Simulation summary

Compound; Space group; System; Functional; Result
rhombohedral intermetallic Co2NiAl5; R-3m; -; MACE-MPA-0 (machine-learned potential); volume 13.9 Å³ per atom
Cu2Al3; P-3m1; -0.8% biaxial strain in the (10-10) plane; EAM (force field); volume 16.0 Å³ per atom
trigonal MgCdZn4Se6 (magnesium cadmium zinc selenide); P3m1; -; r2SCANh; calculated smallest direct gap 2.060 eV
trigonal UCu2P2 (uranium copper phosphide); P-3m1; -; DFT (PBEsol); "lattice constant a 3.845 Å; lattice constant c 6.311 Å; density 8.778 g/cm³; mean distance to the nearest neighbour 2.411 Å; shortest distance from Cu to its first shell of neighbours 2.326 Å; longest distance from Cu to its first shell of neighbours 2.360 Å"